EAM (force field) run on ZrTi2Fe2Cu intermetallic (No. 107) finished: polycrystalline transverse sound velocity = 2.708 km/s, Θ_D (elastic) = 369.8 K
PBEsol run on Cd4HgSTe4 (R3m), (11-20) surface, 6.8 Å film finished: conduction band minimum below the vacuum level = 3.95 eV
PBEsol run on yttrium indium zirconium telluride (Y3In3ZrTe8) (No. 166), neutral In-on-Y antisite defect, 30 atoms per supercell, pure elements as reference finished: energy of formation = 3.20 eV
PBEsol run on ZrPd5Zn4 intermetallic (No. 123), Al dopant on a Zn site (site 2 of 2), 1 out of 16 finished: electronic DOS in a window of about ±0.4 eV centered on the Fermi energy = 0.435 states/eV per atom
HSE06 run on epsilon-tantalum(III) nitride (No. 189) finished: electronic DOS in a window of about ±0.4 eV centered on the Fermi energy = 0.073 states/eV per atom
r2SCAN-L run on nickel mercury fluoride (NiHgF6) (No. 148), neutral Ni vacancy, 32 atoms/cell finished: total spin magnetic moment of the cell = 2 μB, maximum site-projected spin moment = 0.167 μB
LDA run on TiPo (P63/mmc), (11-20) surface, 3.7 Å film finished: calculated band-gap energy = 0.00 eV
PET-OMat-S (machine-learned potential) run on Pb3SnS4 (Cmmm), In substituting for Pb (site 2 of 2), 1 in 12 finished: substitutional energy = 0.44 eV